Computed values

Cr₅Co [Cmmm] was studied in MEAM (force field), where its softest optical mode frequency at q = 0 (negative if unstable) equals 93.97 cm-1.
Within MS-B86bl, LaPt2Sn2 [P4/nmm] (remark: doubtful: it includes the strain energy of another functional's geometry) is found to have a formation energy per atom of -0.97 eV atom⁻¹.
Within LDA, AuAlSe₂ [I-42d] (remark: without LO-TO splitting) is found to have a highest phonon wavenumber at q = 0 (without LO–TO splitting) of 358 cm-1.
Within r2SCAN, Mg₃HfTi₂Ag₆ [Cmmm] is found to have a unit-cell edge length a of 4.348 angstrom, a b of 13.02 angstrom, a c lattice constant of 7.621 angstrom, a density ρ of 7.653 g/cm3, an average nearest-neighbor distance of 2.866 angstrom and a smallest first-neighbour distance of magnesium of 2.859 angstrom.
Pb₃GeO₈ [P2] (biaxially strained by -4.5% in the (001) plane) was studied in optPBE-vdW, where its theoretical Eg equals 0.00 eV.
Within HSE06, Sr₂Pd₃ZnGa₄ [P-4m2] (lattice parameters set to Sr₂Au₃ZnGa₄ values) is found to have a density of states within about 0.2 eV of the Fermi energy of 0.473 states/eV per atom.
W₄Pd₅Pt₃ [C2] was studied in SOGGA, where its V/N equals 14.6 Å^3/atom.
Within BEEF-vdW, PbRhF6 [R-3m] is found to have a V/N of 14.6 Å^3/atom.
gamma-MgH2 [Pbcn] (+1.6% uniaxial strain along [010]) was studied in HSE06, where its conduction-band effective mass equals 0.51 m_e.
CaYPd₄Si₂P₂ [P4mm] (+3% strain applied along the [110] axis) was studied in SCAN, where its V/N equals 16.7 Å^3/atom.
Hf₃Pt₅ [Pbam] was studied in r2SCAN (remark: doubtful: the average over energy may be far from the value at the Fermi level itself, and can even change the other way), where its density of states within about 0.4 eV of the Fermi energy equals 0.445 states/eV per atom.
Sc₂AuTl [P4/mmm] was studied in PBEsol (remark: without LO-TO splitting), where its highest phonon wavenumber at q = 0 (without LO–TO splitting) equals 225 cm-1.